First-principles data

r²SCAN+rVV10 predicts that Rh<sub>6</sub>ScP<sub>4</sub> in P-6 has a formation energy of -0.96 eV per atom.
DFT (r2SCAN) predicts that Ni<sub>2</sub>Co<sub>7</sub> in P-31m has a formation energy of 0.01 eV per atom.
r²SCAN+rVV10 predicts that Sn3W(PO4)6 in R3 has a formation energy of -2.28 eV per atom.
DFT (r2SCAN) predicts that AlNi<sub>4</sub>Si<sub>3</sub> in R3 has a formation energy of -0.49 eV per atom.